DFT results

Compound & Space group & Functional & Distance to the next valence band of its spin [eV] \\
\hline
SrCdMn2Cl8 & #10 & r2SCAN+U+rVV10 & 0.08 \\